Calculated properties

formula  case  functional  remark  O 1s binding energy shift in the initial-state approximation, relative to the O mean in the pristine film [eV]  initial-state O 1s core-level shift (CLS) from the same atom's binding energy in the pristine structure [eV]
a-InGaZnO$_4$ at a low density of 5.24 g/cm³  O atom (bonded to 1 In and 3 Zn; 3.64 Å from the defect) at interstitial H (charge -1; as H on metal; nearest metals Zn at 1.6 Å, Zn at 1.8 Å, Zn at 3.3 Å, Ga at 3.4 Å and Ga at 3.7 Å)  r²SCAN  not checked against measurements; a learned potential made the glass; usually not the lowest form at this charge; without the cell's charged background, about 0.2 eV higher per unit of positive charge; with the core hole its sign may differ  0.05  0.03